DFT results

Formula & Case & Method & Remark & Result \\
\hline
elementary step cyclo[CH$_2$CH$_2$CH$_2$CH$_2$CH$_2$]* → cyclo[CH$_2$CH$_2$CH$_2$CH$_2$CH]* + H* on C54-type TiSi$_2$(131) with mixed Si/Ti termination (lattice setting a < b < c) & - & rev-vdW-DF2 & this method missed its lab check & transition-state energy relative to the adsorbed reactant 0.73 eV; saddle-point energy with respect to the gaseous reactant -0.06 eV \\
the reaction SiH3CH3* → SiH2CH3* + H* on Si-terminated NbSi2(10-12) precovered with 6.5 Br per nm² & 1.53 nm² cell & r2SCAN+rVV10//rev-vdW-DF2 & the same calculation in rev-vdW-DF2 missed its lab check on clean surfaces' barriers; the surface itself rearranges; an adsorbed state may be short-lived & transition-state energy relative to the adsorbed reactant 0.79 eV \\
reaction Ti(N(CH3)2)2Cl2* → Ti(N(CH3)2)2Cl* + Cl* on Al-terminated Al3Ti(110) precovered with 17.1 Al per nm² & cell cross-section 1.4 nm^2 & rev-vdW-DF2 & this method missed its lab check on clean surfaces' barriers & transition-state energy relative to the adsorbed reactant 0.35 eV; saddle-point energy with respect to the gaseous reactant -0.47 eV; ΔE$_{TS}$ relative to the clean surface (gas-phase reference for both) 1.18 eV \\
the reaction Mo(CH2CHCH2)Cp(CO)2* → Mo(CH2CHCH)Cp(CO)2* + H* on Mo(110) precovered with 11.4 O per nm² & 1.75 nm² cell & rev-vdW-DF2 & this method missed its lab check on clean surfaces' barriers; the layer rearranges into a higher form than its reference, and a lower one may exist; the layer has a lower arrangement that the search missed & transition-state energy relative to the adsorbed reactant 0.42 eV \\
reaction HfCp(NH)* → Hf(NH)* + (Cp)* on Hf/N-terminated HfN(100) & - & optB88-vdW//rev-vdW-DF2 & the same calculation in rev-vdW-DF2 missed its lab check & transition-state energy relative to the adsorbed reactant 1.50 eV \\
dissociation step H$_2$(a) → 2 H(a) over Ir(111) with a Cp ligand density of 1.2 nm⁻² & cell cross-section 1.61 nm^2 & rev-vdW-DF2 & this method missed its lab check on clean surfaces' barriers; the saddle is mainly another motion than the bond's breaking & transition-state energy relative to the adsorbed reactant 0.17 eV; activation energy of the reverse reaction from the separately adsorbed products 1.03 eV; saddle-point energy with respect to the gaseous reactant 0.08 eV \\
reaction Ru(dmbd)(CO)3* → Ru(CO)3* + dmbd* on Al-terminated RuAl(100) precovered with 1.9 CH3CH(CH2)CH3 per nm² & 1.61 nm² cell, dmbd: 2,3-dimethylbutadiene & rev-vdW-DF2 & this method missed its lab check on clean surfaces' barriers; DFT didn't follow the whole path & transition-state energy relative to the adsorbed reactant 0.43 eV \\
reaction hfac* → CF2C(O)CHC(CF3)O* + F* on Al/Cu-terminated θ-CuAl2(101) & hfac: hexafluoroacetylacetonate & RPBE//rev-vdW-DF2 & the surface itself rearranges & transition-state energy relative to the adsorbed reactant 0.27 eV \\
elementary step CH$_3$C(CH$_2$)N* → CH$_3$CN* + CH$_2$* over the Si termination of CoSi$_2$(111) in the presence of preadsorbed nitrogen (5.4 atoms/nm²) & cell cross-section 1.12 nm^2 & rev-vdW-DF2 & this method missed its lab check on clean surfaces' barriers; the surface itself rearranges; the layer has a lower arrangement that the search missed; the barrier may be too high, as the path starts above the reactants' lowest state; may include a further rebuilding of the surface; the layer is metastable & transition-state energy relative to the adsorbed reactant 2.62 eV \\
*CH$_3$CH$_2$OH → *CH$_2$CH$_2$OH + *H on CH$_2$CHCHCH$_2$*-precovered Ru(0001), 2.0 CH$_2$CHCHCH$_2$* nm⁻² & cell cross-section 1.02 nm^2 & RPBE//rev-vdW-DF2 & the reactant is unbound in this method, so this means little & transition-state energy relative to the adsorbed reactant 1.09 eV \\
CHCHCCHCHCHCCO* → CHCHCCHCHCHC* + CO* on Rh(100) & - & optB88-vdW//rev-vdW-DF2 & the same calculation in rev-vdW-DF2 missed its lab check & transition-state energy relative to the adsorbed reactant 0.70 eV \\
bond cleavage in adsorbed Al(CH$_2$CHCH$_2$)(N(CH$_3$)$_2$) yielding the adsorbates Al(CH$_2$CHCH$_2$) and N(CH$_3$)$_2$ on aluminum-terminated NiAl(100) & - & r2SCAN+rVV10//rev-vdW-DF2 & the same calculation in rev-vdW-DF2 missed its lab check & transition-state energy relative to the adsorbed reactant 1.01 eV \\
elementary step CH$_2$CH$_2$I* + * → C$_2$H$_4$* + I* on Pt(111) & - & rev-vdW-DF2 & this method missed its lab check & transition-state energy relative to the adsorbed reactant 0.06 eV \\
reaction Si3H8* → SiH3SiH2SiH2* + H* on Si-terminated IrSi(011) (axes b < a < c) precovered with 2.5 CH2CHCH2 per nm² & cell cross-section 1.57 nm^2 & RPBE//rev-vdW-DF2 & it may split as it lands; the saddle has no imaginary mode on a rigid slab; the layer rearranges into a higher form than its reference, and a lower one may exist; the saddle is mainly another motion than the bond's breaking; the reactant is unbound in this method, so this means little & transition-state energy relative to the adsorbed reactant 0.84 eV \\
SiH$_2$I$_2$* → SiH$_2$I* + I* on Si-terminated PtSi(011) (b < a < c) with 15.8 Si nm⁻² preadsorbed & cell cross-section 1.58 nm^2 & rev-vdW-DF2 & this method missed its lab check on clean surfaces' barriers; the search may have missed a lower arrangement of the layer & transition-state energy relative to the adsorbed reactant 0.24 eV; saddle-point energy with respect to the gaseous reactant -0.39 eV \\
reaction AlH(N(CH3)3)* → AlH* + N(CH3)3* on Al/Cu-terminated η2-CuAl(001) (axes b < c < a) & - & optB88-vdW//rev-vdW-DF2 & the same calculation in rev-vdW-DF2 missed its lab check & transition-state energy relative to the adsorbed reactant 0.69 eV \\
surface reaction SiH$_2$I$_2$* → SiH$_2$I* + I* on nickel-terminated δ-Ni$_2$Si(100) (axes b < a < c) precovered with 5.7 chlorine atoms/nm² & cell cross-section 1.05 nm^2 & r2SCAN+rVV10//rev-vdW-DF2 & the same calculation in rev-vdW-DF2 missed its lab check on clean surfaces' barriers; an adsorbed state may be short-lived; it may split as it lands & transition-state energy relative to the adsorbed reactant 0.22 eV \\
fragmentation of adsorbed MoBr$_4$ into adsorbed MoBr$_3$ and one bromine adatom on the Si-terminated (112) face of tetragonal MoSi$_2$ with silicon predeposited at an areal density of 16.9 atoms/nm² & cell cross-section 1.24 nm^2 & r2SCAN+rVV10//rev-vdW-DF2 & the same calculation in rev-vdW-DF2 missed its lab check on clean surfaces' barriers; the surface itself rearranges; the layer rearranges into a lower form than its reference; an adsorbed state may be short-lived; the layer has a lower arrangement that the search missed; the saddle has no imaginary mode on a rigid slab; counts from the reactant's rearranged layer & transition-state energy relative to the adsorbed reactant 0.17 eV \\
reaction Al(EtCp)Cl2* → Al(EtCp)Cl* + Cl* on Al/Ir-terminated IrAl(110) & - & RPBE//rev-vdW-DF2 & an adsorbate's ring lies on the surface, and has nearly left its metal & transition-state energy relative to the adsorbed reactant 0.40 eV \\
the reaction Hf(N(CH3)2)2(Cp)* → Hf(N(CH3)2)2* + (Cp)* on Si-terminated HfSi(210) (axes b < c < a) & - & rev-vdW-DF2 & this method missed its lab check; DFT didn't follow the whole path & transition-state energy relative to the adsorbed reactant 1.43 eV \\
the reaction CH3C(CH)N* → CH3CN* + CH* on Ni/Si-terminated NiSi(010) (axes b < a < c) & - & rev-vdW-DF2 & this method missed its lab check; the barrier may be too low, as DFT didn't follow the whole path & transition-state energy relative to the adsorbed reactant 1.28 eV \\
reaction Co(tmeda)(C2H4)* → Co(tmeda)* + C2H4* on Co(0001) & tmeda: tetramethylethylenediamine & RPBE//rev-vdW-DF2 & - & transition-state energy relative to the adsorbed reactant 0.05 eV \\
SiH$_3$Cl* → SiH$_2$Cl* + H* on a CoSi(100) slab (Co/Si-terminated) with a preadsorbed Cp coverage of 1.9 nm⁻² & cell cross-section 1.56 nm^2 & rev-vdW-DF2 & this method missed its lab check on clean surfaces' barriers; it may split as it lands & transition-state energy relative to the adsorbed reactant 0.47 eV \\
the reaction MoF6* → MoF5* + F* on Si-terminated Mo3Si(110) precovered with 3.0 N(CH3)2 per nm² & 1.35 nm² cell & rev-vdW-DF2 & this method missed its lab check on clean surfaces' barriers; the layer rearranges into a higher form than its reference, and a lower one may exist & transition-state energy relative to the adsorbed reactant 0.54 eV; ΔE$_{TS}$ relative to the clean surface (gas-phase reference for both) 0.09 eV \\
reaction Sc(Me-amd)3* → Sc(CH3NC(CH3)NCH2)(Me-amd)2* + H* on Sc/Si-terminated ScSi(010) (axes c < a < b) & Me-amd: N,N'-dimethylacetamidinate & r2SCAN+rVV10//rev-vdW-DF2 & the same calculation in rev-vdW-DF2 missed its lab check & transition-state energy relative to the adsorbed reactant 1.21 eV; saddle-point energy with respect to the gaseous reactant -3.01 eV \\
dissociation of CCHCHCHC* into CCHCCHC* and H* on the Si-terminated TiSi(210) surface (lattice parameters b < c < a) & - & optB88-vdW//rev-vdW-DF2 & the same calculation in rev-vdW-DF2 missed its lab check & transition-state energy relative to the adsorbed reactant 1.24 eV \\